DFT results

According to r2SCAN+rVV10 with HSE06 band edges, the Va_Be defect in BeCdSn2As4 (I-4) (in the growth regime where the defect forms most readily) (remark: further charges may be stable) has a formation energy with Fermi level in mid gap of 1.07 eV.